First-principles data

compound; space group; system; functional; remark; result
orthorhombic N3 P1 Sn1; Amm2, No. 38; -; PBEsol; -; "crystallographic density D_x 4.626 g cm⁻³; average nearest-neighbor distance ⟨d_NN⟩ 1.724 Å; lattice parameter a 3.002 Å; b 5.478 Å; c 8.370 Å; mean Sn-site bond distance (CN = 5) 2.072 Å"
hexagonal Ba1 Er1 I2 P1; P6̄m2, No. 187; at 6 gigapascals; rVV10; -; "density of states N(E) averaged over approximately E_F ± 0.2 eV 1.047 states/eV per atom; spin polarization around the Fermi energy -84.78 %; largest atomic spin magnetic moment 2.594 μ_B"
Hf4SO7; P1; +2% uniaxial strain along [010], other dimensions held; PBE; doubtful; hole eff. mass (directional harmonic avg.) 1.596 m0
ordered Sn₀.₅Si₀.₅SSe; -; sheet; PBEsol+SOC; doubtful; electron affinity (EA) 5.5 eV
monoclinic wolframite scandium orthoniobate; -; (001)-plane biaxial strain: -1%; PET-OMAD-S (machine-learned potential); -; "E_strained − E_unstrained 2.120 meV/atom; average of the two in-plane principal stresses (tension taken as positive) -3.003 GPa"
monoclinic O6 Si2 Sn1; C2, No. 5; in the unit cell of GeSi₂O₆; PBE; -; "average nearest-neighbor distance ⟨d_NN⟩ 1.672 Å; mean Sn-site bond distance (CN = 4) 1.941 Å"
orthorhombic Al11 In1; Amm2, No. 38; -; r²SCAN; -; computed E_gap 0.0 eV
SnSi3; P-4m2; -; PBE; -; "elastic stiffness c33 119.4 GPa; elastic stiffness c44 59.90 GPa; Voigt-Reuss-Hill Poisson ratio ν_VRH 0.220; empirically predicted hardness H_V 7.361 GPa; aggregate compressional wave velocity V_P 6.255 km/s; speed of sound (shear waves, polycrystal) 3.747 km/s"